DFT results

Compound & Case & Method & Remark & Result \\
\hline
OH⁻-induced splitting of Ga(OH)$_{2}$(H$_{2}$O)-NH$_{2}$ (GaN model cluster) at its Ga–N bond under aqueous conditions & 3 additional explicit water molecules, 1 M etchant, hydrolysis & ωB97M-V/SMD//B3LYP-D4 & this method missed its lab check; the change with temperature is unreliable; the metal has fewer neighbors than in many solids, so may react far more easily than its film; the metal may hold too few waters; ωB97M-V's barriers on metals are below measured ones & maximum Gibbs energy rise from the reactants or any minimum to a later transition state at 80 °C 9.2 kJ/mol; lg(k/s⁻¹) per bond from Eyring theory at 80 °C and c(etchant) = 1 mol/L 11.5 \\
aqueous cleavage of the Si-O bond of SiF2-O in the ring SiF2O(SiH2O)4 (a cluster model of SiO2) by HF with H3O⁺ & reactants plus 3 explicit H2O, preformed etchant complex conc. 1 M, associative mechanism & ωB97M-V/SMD//B3LYP-D4 & this method missed its lab check; the change with temperature is unreliable & maximum Gibbs energy rise from the reactants or any minimum to a later transition state at 80 °C 65.3 kJ/mol; base-10 logarithm of the per-bond Eyring rate in s⁻¹ at 80 °C and a pre-associated etchant concentration of 1 mol L⁻¹ 3.2 \\
aqueous Si(SiH$_{3}$)$_{3}$–Cl + F⁻ reaction (Si–Cl scission, cluster model of Si after halogen etching) & 3 added explicit waters, c(etchant) = 1 mol/L, along the associative path & ωB97M-V/SMD//B3LYP-D4 & this method missed its lab check; the change with temperature is unreliable; rough, as its top isn't a saddle & maximum Gibbs energy rise from the reactants or any minimum to a later transition state at 80 °C 45.8 kJ/mol; lg(k/s⁻¹) per bond from Eyring theory at 80 °C and c(etchant) = 1 mol/L 6.1 \\
aqueous cleavage of the Si-O bond of SiF2-O in the ring SiF2O(SiH2O)4 (a cluster model of SiO2) by HF2⁻ & 3 added explicit waters, c(etchant) = 1 mol/L, along the associative path & ωB97M-V/SMD//B3LYP-D4 & this method missed its lab check; the change with temperature is unreliable & maximum Gibbs energy rise from the reactants or any minimum to a later transition state at 80 °C 34.2 kJ/mol; lg(k/s⁻¹) per bond from Eyring theory at 80 °C and c(etchant) = 1 mol/L 7.8 \\